unsupported 8-cation-layer (011) slab cleaved from ferroelectric o-ZrO2 (Pca21), polar axis along c, 3 NH3 adsorbed on each surface per 38 Å² cell
functional: r²SCAN+rVV10
remark: not checked against measurements; it may have no barrier to the lower form; some molecules are loosely bound and turn easily; sensitive to the arrangement of H; only metastable
vacuum-level shift on going from the negatively to the positively polarised face: -0.83 eV

free-standing (011)-oriented film of polar orthorhombic HfO2 (Pmn21, 5 cation layers thick), indexed on a 3.4 × 5.1 × 3.8 Å cell, with 2 H2O taken up on each face per 43 Å² cell, faces named by its polarization as cut
functional: r²SCAN+rVV10
remark: not checked against measurements; the film left that phase as it relaxed, and what it became depends on the search; sensitive to the arrangement of H
vacuum-level shift on going from the negatively to the positively polarised face: 0.40 eV